{"formula": "Zn₄SeS₃", "sg": "P-43m", "case": "As_Zn, alloy with ordered site occupancies", "xc": "DD-RSH-CAM", "r_min(As–S), charge state q = 0 [Å]": 2.44, "Δr(As) from the lattice site, q = 0 [Å]": 0.67, "r_min(As–S), charge state q = -1 [Å]": 2.47, "Δr(As) from the lattice site, q = -1 [Å]": 0.79, "r_min(As–S), charge state q = -2 [Å]": 2.27, "Δr(As) from the lattice site, q = -2 [Å]": 1.31}